formula & space group & case & theory & remark & result \\
\hline
Ti4ZnN2 & Cmcm & - & r²SCAN & - & ΔE$_{f}$ -1.3 eV atom⁻¹ \\
Sc$_{x}$Zr$_{1-x}$N (x = 0.733) & Fm$\bar{3}$m, cubic & statistically disordered mixed crystal & r²SCAN & Its Zr was calculated without spin, though such an ion may have a moment. In our three tests the state with spin was the lower, so these values may be a wrong state's & average scandium–nitrogen nearest-neighbour (NN) separation 2.26 Å; average zirconium–nitrogen nearest-neighbour (NN) separation 2.26 Å \\
Ca3Fe3SbSi2O14 & P321 & (10-10) surface, ending in O over Ca & r2SCAN+U & - & energy of occupied surface states above the valence band maximum 1.03 eV; half the trace of the surface stress tensor (tensile positive) -0.7 N/m \\
Sr2IrN2 & I4/mmm & (001) surface, ending in SrN over Ir & r²SCAN & - & electron work function 1.6 eV \\
cubic diamond (C) & - & (100)-oriented surface, terminated by C over C & r²SCAN & - & energy of occupied surface states above the valence band maximum 0.18 eV; empty surface state depth below E$_{C}$ 2.67 eV; half the trace of the surface stress tensor (tensile positive) -0.8 N/m \\
tetragonal BaWO$_{4}$ & - & W monovacancy (VW) & r2SCAN with HSE06 band edges & - & N$_{unpaired}$ (q = -6) 0.00 \\
(110) NiTi$_{2}$O$_{5}$ surface & Cmcm, orthorhombic & terminated by 2 O over O & r2SCAN+U & - & O surface-atom displacement along the outward normal, referenced to the slab center -0.08 Å \\
BaZr(BO3)2 & R-3 & Al on Zr's site, in the growth that favours it most & r2SCAN with HSE06 band edges & further charges may be stable & charge-state 0 formation energy (E$_{F}$ at the VB maximum) 1.39 eV; charge-state -1 formation energy (E$_{F}$ at the VB maximum) 2.97 eV \\